Crystal  Space group  System  Functional  Remark  Vacuum work function [eV]
Ba4SrZn5  P4/mmm, #123  (110) face, 8.4 Å thick film  DFT (PBEsol)  -  2.60
MnIr4  I4/m, #87  (110) face, 4.2 Å thick film  HISS  not the ground state; doubtful  5.00
Ba2In3Bi2  -  thin film exposing the (100) face, thickness ≈ 12 Å, indices referred to the ordered cell, Pb substituted for the outermost Bi  BEEF-vdW  -  3.18
Cr2C  R-3m, #166  (11-20) face, 4.1 Å thick film  r2SCAN meta-GGA  -  4.06
AuInSn  F-43m, #216  (110) face, 9.3 Å thick film  DFT (PBEsol)  doubtful  4.32
Sc2N  R-3m  (11-20) surface, 6.4 Å film  HSE06 hybrid DFT  -  3.21
Ti3Nb2  I4/mmm  (001) surface, 7.3 Å film  HSE06 hybrid DFT  -  3.35
Sc4RhInGa2  R-3m, #166  (10-10) face, 6.8 Å thick film  HSE06 hybrid DFT  -  3.51